DFT results

CeTi2O6 (space group P-31m), (10-11) surface, 13.0 Å film; r²SCAN+rVV10; ionization potential 7.34 eV
O₆PtSr₂Ti (space group I4/m, No. 87), (100) face, 5.5 Å thin film; hybrid DFT (HSE06); surface energy 1.18 J/m²
Au₃Pt₄Zn (space group Fmm2, No. 42); DFT (LDA); density of states within about 0.4 eV of the Fermi level 0.774 states/eV per atom
V2TiO5 (space group Cmcm), (001) surface, 14.6 Å film; DFT (r2SCAN); ionization potential 3.85 eV
CSi₅ (space group P3̄m1, No. 164), B-on-C substitution, 1 out of 6; DFT (r2SCAN); density of states within about 0.4 eV of the Fermi level 0.086 states/eV per atom
Hf6In2N (space group P-3m1), (0001) surface, 15.3 Å film; DFT (r2SCAN); surface energy 1.87 J/m²
Ga₂La₅ (space group Ibam, No. 72); DFT (r2SCAN); energy of formation -0.39 eV per atom
Mo₂TaTiW₂ (space group I4/mmm, No. 139); MACE-MPA-0 (machine-learned potential); volume 16.3 Å³ per atom
YInO₃ (yttrium indium oxide) (space group Pnma, No. 62), (100) face, 8.7 Å thin film; DFT (r2SCAN); calculated smallest direct gap 2.317 eV
Au4AgZn2Al (space group R-3m); HISS; density of states within about 0.4 eV of the Fermi level 0.215 states/eV per atom
LaMg₅Y₂ (space group I4/mmm, No. 139), (100) face, 7.9 Å thin film; DFT-PBEsol; density of states within about 0.2 eV of the Fermi level 1.153 states/eV per atom
La2SbSe (space group R-3m), (11-20) surface, 8.9 Å film; TM (remark: doubtful: it includes the strain energy of another functional's geometry); surface energy 1.05 J/m²
ordered Sn₀.₂₅Ge₀.₇₅Se₂ (space group C2, No. 5), neutral vacancy on the Ge sublattice (site 2 of 2), 36-atom supercell, elemental reference states; DFT-PBEsol; defect formation energy 1.96 eV
CeN₂Sr (space group R3̄m, No. 166), (101̄0) face, 10.4 Å thin film; DFT-PBEsol; work function 2.87 eV
B₂CoNi (space group C2/m, No. 12); DFT (r2SCAN); lattice constant a 7.207 Å; lattice constant b 2.891 Å; lattice constant c 5.953 Å; density 7.456 g/cm³; mean distance to the nearest neighbour 1.928 Å; β of the conventional cell 90.08 °
O₈Rb₂Se₂Sr (space group R3̄m, No. 166); MACE-MPA-0 (machine-learned potential); shear modulus (Hill average) 9.59 GPa; Young's modulus (Hill average) 26.10 GPa; elastic constant C11 42.71 GPa; elastic constant C12 33.44 GPa; elastic constant C13 18.51 GPa; elastic constant C33 54.49 GPa
HI₂K (space group I4/mcm, No. 140); r²SCAN-L; hole mass (harmonic mean over directions) 0.840 m_e
LaAuAl (space group Imm2); DFT (r2SCAN); volume 23.7 Å³ per atom
AlMnSi (space group P4/nmm, No. 129); DFT-PBEsol; net moment 0.53 μB per atom
As₄Ir₃RuSc₂ (space group C222, No. 21); M11-L; density of states within about 0.4 eV of the Fermi level 0.521 states/eV per atom
Ir₂La₂P₃Pt₂ (space group I4̄m2, No. 119); hybrid DFT (HSE06); density of states within about 0.4 eV of the Fermi level 0.242 states/eV per atom
InSn₅ (space group Cmmm, No. 65), (010) face, 21.6 Å thin film; DFT (r2SCAN) (remark: doubtful); density of states within about 0.2 eV of the Fermi level 0.581 states/eV per atom
AgAl₂CuSe₄ (space group I4̄2m, No. 121); hybrid DFT (HSE06); calculated band gap 1.76 eV
ordered AlP₀.₅As₀.₅ (space group R3, No. 146); r²SCAN+rVV10; calculated widest gap near the Fermi level 1.143 eV; calculated gap between filled and empty levels 1.143 eV